GGA-PBEsol gives T1-phase sodium metaniobate (remark: doubtful) a directional harmonic mean hole mass ⟨1/mh*⟩⁻¹ of 1.806 m_e. revPBE+D3(BJ) predicts that theta-aluminum(III) oxide in No. 12 (biaxial ε∥ = +2%, (001) plane) has a directional harmonic mean hole mass ⟨1/mh*⟩⁻¹ of 4.015 m_e, an energy relative to the unstrained structure of 9.294 meV atom⁻¹ and a mean in-plane stress σ∥ (positive = tensile) of 7.853 GPa. PBE+D3(BJ) predicts that Sr₃SiSe in No. 156 has a directional harmonic mean hole mass ⟨1/mh*⟩⁻¹ of 0.520 m_e. r²SCAN gives a sheet of Bi3AsSe6 (+2.4% uniaxial strain along a shortest lattice vector) (remark: doubtful) a directional harmonic mean hole mass ⟨1/mh*⟩⁻¹ of 1.321 m_e. PBE+D3(BJ) gives SbTaF₈ in No. 65 a directional harmonic mean hole mass ⟨1/mh*⟩⁻¹ of 1.948 m_e. r2SCAN+rVV10 gives WBiLiO₆ in No. 74 a directional harmonic mean hole mass ⟨1/mh*⟩⁻¹ of 5.345 m_e. LAK predicts that SnGeSi₂O₈ in No. 71 (ε = +2% along [100], all other strain components zero) has a directional harmonic mean hole mass ⟨1/mh*⟩⁻¹ of 1.393 m_e, an energy relative to the unstrained structure of 5.784 meV atom⁻¹ and a uniaxial tensile stress (negative in compression) of 10.59 GPa. rSCAN predicts that SnHfO₄ in No. 65 (ε_[010] = +1%, uniaxial) has a directional harmonic mean hole mass ⟨1/mh*⟩⁻¹ of 1.724 m_e. LDA predicts that an isolated sheet of BiLiBr₄ (biaxial in-plane strain ε = +0.5%) (remark: doubtful) has a directional harmonic mean hole mass ⟨1/mh*⟩⁻¹ of 1.255 m_e. optB88-vdW predicts that SnCdMgGeO₆ in No. 146 (biaxial ε∥ = -1.5%, (0001) plane) has a directional harmonic mean hole mass ⟨1/mh*⟩⁻¹ of 1.935 m_e. GGA-PBE gives AlGaScN₃ in No. 107 (biaxial ε∥ = -3%, (001) plane) a directional harmonic mean hole mass ⟨1/mh*⟩⁻¹ of 0.321 m_e. LDA predicts that GeSi₇ in No. 38 (biaxial ε∥ = -1%, (100) plane) has a directional harmonic mean hole mass ⟨1/mh*⟩⁻¹ of 0.219 m_e, an energy relative to the unstrained structure of 2.568 meV atom⁻¹ and a mean in-plane stress σ∥ (positive = tensile) of -2.127 GPa. GGA-PBEsol predicts that SiO2 in Ama2 (-2% biaxial strain in the (100) plane) (remark: doubtful) has a directional harmonic mean hole mass ⟨1/mh*⟩⁻¹ of 4.488 m_e. GFN1-xTB (tight binding) gives Mo₃WS₈ in No. 187 (ε_[112̄0] = +0.75%, uniaxial) (remark: doubtful: it relaxed to a cell whose proportions differ from the given one's by over 8%) a directional harmonic mean hole mass ⟨1/mh*⟩⁻¹ of 0.853 m_e, an energy relative to the unstrained structure of 0.452 meV atom⁻¹ and a uniaxial tensile stress (negative in compression) of 1.098 GPa. GGA-PBEsol predicts that NbPb₂ScO₆ in No. 38 (biaxial ε∥ = -0.5%, (001) plane) has a directional harmonic mean hole mass ⟨1/mh*⟩⁻¹ of 0.564 m_e, an energy relative to the unstrained structure of 0.598 meV atom⁻¹ and a mean in-plane stress σ∥ (positive = tensile) of -1.291 GPa. r²SCAN predicts that HfIn₂MgO₆ in No. 164 (ε_[112̄0] = +1.5%, uniaxial) (remark: doubtful) has a directional harmonic mean hole mass ⟨1/mh*⟩⁻¹ of 1.707 m_e. GGA-PBEsol gives Zn₄S₂SeTe in No. 25 (biaxial ε∥ = -3%, (010) plane) a directional harmonic mean hole mass ⟨1/mh*⟩⁻¹ of 0.278 m_e, an energy relative to the unstrained structure of 16.11 meV atom⁻¹ and a mean in-plane stress σ∥ (positive = tensile) of -3.817 GPa. optB88-vdW predicts that Cd₂Cs₂Cl₃Br₃ in No. 25 (remark: doubtful) has a directional harmonic mean hole mass ⟨1/mh*⟩⁻¹ of 0.884 m_e. LDA gives SnZrPb₂O₆ in No. 160 (at p = 2.5 GPa) a directional harmonic mean hole mass ⟨1/mh*⟩⁻¹ of 0.759 m_e. GGA-PBE gives ZrAl₂SrO₆ in No. 44 (at p = 1.5 GPa) (remark: doubtful) a directional harmonic mean hole mass ⟨1/mh*⟩⁻¹ of 1.317 m_e. GGA-PBE gives ZnCaO₂ in No. 187 a directional harmonic mean hole mass ⟨1/mh*⟩⁻¹ of 1.160 m_e, a VRH shear modulus G of 33.94 GPa, a Hill Young's modulus EH of 91.49 GPa, a C11 of 129.2 GPa and a C12 of 100.3 GPa. GFN1-xTB (tight binding) gives W2SSe3 in Pmn21 (-2.25% biaxial strain in the (001) plane, other dimensions held) (remark: doubtful) a directional harmonic mean hole mass ⟨1/mh*⟩⁻¹ of 0.852 m_e. GLLB-SC predicts that Pt₂Hf₂S₇Se in No. 8 (cell parameters taken from Hf₂Sn₂S₇Se) has a directional harmonic mean hole mass ⟨1/mh*⟩⁻¹ of 0.921 m_e. PBE+D3(BJ) predicts that ZnCdSi₂O₆ in No. 146 (biaxial ε∥ = +1.5%, (0001) plane) (remark: doubtful) has a directional harmonic mean hole mass ⟨1/mh*⟩⁻¹ of 2.216 m_e.